{"formula": "tetragonal Ge₂Pt₇Sb", "sg": "I4/mmm", "xc": "r2SCAN", "size of the Sb NMR quadrupolar coupling CQ [MHz]": 75.8, "highest nuclear quadrupole resonance frequency of antimony [MHz]": 22.7}
{"formula": "monoclinic CsMoRbSe₄", "sg": "P2₁/m", "xc": "r2SCAN+rVV10", "size of the Rb NMR quadrupolar coupling CQ [MHz]": 8.06, "highest nuclear quadrupole resonance frequency of rubidium [MHz]": 4.38, "Vzz(Mo) [×10²¹ V/m²]": -0.99, "ηQ(Mo)": 0.92, "size of the Mo NMR quadrupolar coupling CQ [MHz]": 0.524, "highest nuclear quadrupole resonance frequency of molybdenum [MHz]": 0.141}
{"formula": "rhombohedral O₆PdSr₃Zn", "sg": "R3̄c", "xc": "r2SCAN", "size of the Zn NMR quadrupolar coupling CQ [MHz]": 11.5, "highest nuclear quadrupole resonance frequency of zinc [MHz]": 3.44, "Vzz(O) [×10²¹ V/m²]": 10.4, "ηQ(O)": 0.44, "size of the O NMR quadrupolar coupling CQ [MHz]": 6.42, "highest nuclear quadrupole resonance frequency of oxygen [MHz]": 1.86}
{"formula": "monoclinic Au₆Cu₂Ge", "sg": "C2/m", "xc": "r2SCAN", "size of the Ge NMR quadrupolar coupling CQ [MHz]": 20.9, "highest nuclear quadrupole resonance frequency of germanium [MHz]": 3.44}
{"formula": "Hf2NbGa2", "sg": "P4/mbm", "xc": "r2SCAN", "size of the Nb NMR quadrupolar coupling CQ [MHz]": 49.5, "highest nuclear quadrupole resonance frequency of niobium [MHz]": 8.25, "Vzz(Ga) [×10²¹ V/m²]": -3.84, "ηQ(Ga)": 0.49, "size of the Ga NMR quadrupolar coupling CQ [MHz]": 15.9, "highest nuclear quadrupole resonance frequency of gallium [MHz]": 8.24}
{"formula": "orthorhombic AlCl₈Re", "sg": "Cmcm", "xc": "r2SCAN+rVV10", "size of the Re NMR quadrupolar coupling CQ [MHz]": 1131, "highest nuclear quadrupole resonance frequency of rhenium [MHz]": 339}
{"formula": "tetragonal AlBi₂Ti₄", "sg": "I4/mcm", "xc": "r2SCAN", "size of the Al NMR quadrupolar coupling CQ [MHz]": 2.82, "highest nuclear quadrupole resonance frequency of aluminum [MHz]": 0.846, "Vzz(Bi) [×10²¹ V/m²]": -9.46, "ηQ(Bi)": 0.93, "size of the Bi NMR quadrupolar coupling CQ [MHz]": 96.5, "highest nuclear quadrupole resonance frequency of bismuth [MHz]": 14.9}
{"formula": "BaLu2CoO5", "sg": "Pnma", "xc": "r2SCAN+U", "size of the Co NMR quadrupolar coupling CQ [MHz]": 103, "highest nuclear quadrupole resonance frequency of cobalt [MHz]": 21.4}
{"formula": "monoclinic In₂LaPd₈", "sg": "C2/m", "xc": "r2SCAN", "size of the In NMR quadrupolar coupling CQ [MHz]": 103, "highest nuclear quadrupole resonance frequency of indium [MHz]": 16.8}
{"formula": "orthorhombic GeLaZn₃", "sg": "Cmcm", "xc": "r2SCAN", "size of the Ge NMR quadrupolar coupling CQ [MHz]": 9.57, "highest nuclear quadrupole resonance frequency of germanium [MHz]": 1.46}
{"formula": "orthorhombic Ni₂SnTi₂", "sg": "Cmmm", "xc": "r2SCAN", "size of the Ni NMR quadrupolar coupling CQ [MHz]": 24.8, "highest nuclear quadrupole resonance frequency of nickel [MHz]": 12.8, "Vzz(Sn) [×10²¹ V/m²]": -17.3, "ηQ(Sn)": 0.63}
{"formula": "rhombohedral Al₁₂Pd₆Sr", "sg": "R3̄m", "xc": "r2SCAN", "size of the Pd NMR quadrupolar coupling CQ [MHz]": 32.5, "highest nuclear quadrupole resonance frequency of palladium [MHz]": 8.80}
{"formula": "orthorhombic MgPuRbSe₃", "sg": "Cmcm", "xc": "r2SCAN+rVV10", "size of the Mg NMR quadrupolar coupling CQ [MHz]": 5.97, "highest nuclear quadrupole resonance frequency of magnesium [MHz]": 1.77}
{"formula": "BaNiUS3", "sg": "Cmcm", "xc": "r2SCAN", "size of the Ni NMR quadrupolar coupling CQ [MHz]": 4.10, "highest nuclear quadrupole resonance frequency of nickel [MHz]": 2.20}
{"formula": "monoclinic Br₂CdGa₂I₂", "sg": "C2/m", "xc": "r2SCAN+rVV10", "size of the Br NMR quadrupolar coupling CQ [MHz]": 87.7, "highest nuclear quadrupole resonance frequency of bromine [MHz]": 43.9}
{"formula": "trigonal S₆SrUZr", "sg": "P3̄1c", "xc": "r2SCAN+rVV10", "size of the S NMR quadrupolar coupling CQ [MHz]": 2.33, "highest nuclear quadrupole resonance frequency of sulfur [MHz]": 1.24}
{"formula": "orthorhombic AlMgZn", "sg": "Imma", "xc": "r2SCAN", "size of the Zn NMR quadrupolar coupling CQ [MHz]": 3.53, "highest nuclear quadrupole resonance frequency of zinc [MHz]": 1.02, "Vzz(Al) [×10²¹ V/m²]": 0.16, "ηQ(Al)": 0.39, "size of the Al NMR quadrupolar coupling CQ [MHz]": 0.574, "highest nuclear quadrupole resonance frequency of aluminum [MHz]": 0.167}
{"formula": "ThRuSi3", "sg": "I4mm", "xc": "r2SCAN", "size of the Ru NMR quadrupolar coupling CQ [MHz]": 59.6, "highest nuclear quadrupole resonance frequency of ruthenium [MHz]": 17.9}
{"formula": "orthorhombic BeTe₂Zn", "sg": "Pna2₁", "xc": "r2SCAN+rVV10", "size of the Be NMR quadrupolar coupling CQ [MHz]": 0.025, "highest nuclear quadrupole resonance frequency of beryllium [MHz]": 0.013}
{"formula": "Ca2GaNbO6", "sg": "P21/c", "xc": "r2SCAN", "size of the Ga NMR quadrupolar coupling CQ [MHz]": 2.66, "highest nuclear quadrupole resonance frequency of gallium [MHz]": 1.35, "Vzz(Nb) [×10²¹ V/m²]": -1.19, "ηQ(Nb)": 0.60, "size of the Nb NMR quadrupolar coupling CQ [MHz]": 9.23, "highest nuclear quadrupole resonance frequency of niobium [MHz]": 1.49}
{"formula": "orthorhombic BaCuMg₂Se₄", "sg": "Cmcm", "xc": "r2SCAN", "size of the Cu NMR quadrupolar coupling CQ [MHz]": 14.4, "highest nuclear quadrupole resonance frequency of copper [MHz]": 8.16, "Vzz(Mg) [×10²¹ V/m²]": 0.52, "ηQ(Mg)": 0.20, "size of the Mg NMR quadrupolar coupling CQ [MHz]": 2.50, "highest nuclear quadrupole resonance frequency of magnesium [MHz]": 0.744}
{"formula": "trigonal AcBeGeH", "sg": "P3m1", "xc": "r2SCAN", "size of the H NMR quadrupolar coupling CQ [MHz]": 0.032, "highest nuclear quadrupole resonance frequency of hydrogen [MHz]": 0.024}
{"formula": "tetragonal Ir₂MgNb₂", "sg": "P4/mbm", "xc": "r2SCAN", "size of the Nb NMR quadrupolar coupling CQ [MHz]": 77.9, "highest nuclear quadrupole resonance frequency of niobium [MHz]": 12.8}
{"formula": "hexagonal Co₃Ge₂La", "sg": "P6₃/mmc", "xc": "r2SCAN", "size of the Ge NMR quadrupolar coupling CQ [MHz]": 11.0, "highest nuclear quadrupole resonance frequency of germanium [MHz]": 1.83}
{"formula": "tetragonal In₄MnSe₈Zn", "sg": "P4̄", "xc": "r2SCAN+rVV10", "size of the Mn NMR quadrupolar coupling CQ [MHz]": 4.33, "highest nuclear quadrupole resonance frequency of manganese [MHz]": 1.30}
{"formula": "tetragonal LiNaPo", "sg": "P4/nmm", "xc": "r2SCAN+rVV10", "size of the Li NMR quadrupolar coupling CQ [MHz]": 0.0075, "highest nuclear quadrupole resonance frequency of lithium [MHz]": 0.0038, "Vzz(Po) [×10²¹ V/m²]": 5.64, "ηQ(Po)": 0.00}
{"formula": "GaSbTe2", "sg": "R-3m", "xc": "r2SCAN+rVV10", "size of the Sb NMR quadrupolar coupling CQ [MHz]": 11.3, "highest nuclear quadrupole resonance frequency of antimony [MHz]": 3.39, "Vzz(Te) [×10²¹ V/m²]": 0.74, "ηQ(Te)": 0.00}
{"formula": "rhombohedral AgCaPdZn", "sg": "R3m", "xc": "r2SCAN", "size of the Zn NMR quadrupolar coupling CQ [MHz]": 20.8, "highest nuclear quadrupole resonance frequency of zinc [MHz]": 6.24}
{"formula": "tetragonal AlAu₂Ni", "sg": "P4mm", "xc": "r2SCAN", "size of the Al NMR quadrupolar coupling CQ [MHz]": 2.94, "highest nuclear quadrupole resonance frequency of aluminum [MHz]": 0.883}
{"formula": "hexagonal Al₃Ba₂Mg₆", "sg": "P6̄2m", "xc": "r2SCAN", "size of the Al NMR quadrupolar coupling CQ [MHz]": 2.92, "highest nuclear quadrupole resonance frequency of aluminum [MHz]": 0.868}
{"formula": "LaGd2Mg3Ir2Pt", "sg": "Amm2", "xc": "r2SCAN", "size of the Gd NMR quadrupolar coupling CQ [MHz]": 167, "highest nuclear quadrupole resonance frequency of gadolinium [MHz]": 94.7}
{"formula": "monoclinic C₈H₁₂N₂O₈Zn", "sg": "P2₁/c", "xc": "r2SCAN+rVV10", "size of the Zn NMR quadrupolar coupling CQ [MHz]": 1.77, "highest nuclear quadrupole resonance frequency of zinc [MHz]": 0.499}